| Compound | Case | Method | Remark | Fraction of the mode's kinetic energy on one O atom 2.65 Å from the defect O atom | Fraction of the mode's kinetic energy on one O atom 2.63 Å from the defect O atom | Fraction of the mode's kinetic energy on one O atom 2.59 Å from the defect O atom | Fraction of the mode's kinetic energy on one O atom 2.69 Å from the defect O atom | Mode KE fraction carried by the defect O closest to Y | Fraction of the mode's kinetic energy on one O atom 2.64 Å from the defect O atom |
|---|---|---|---|---|---|---|---|---|---|
| bixbyite yttrium(III) oxide | O_i-O_i complex, charge -2, C1 symmetry, local vibrational mode: the 4th highest of 4, mostly of atoms other than the defect's O and O | r²SCAN | may lie within the host's longitudinal optical band | 0.20 | 0.18 | 0.10 | 0.07 | 0.07 | 0.02 |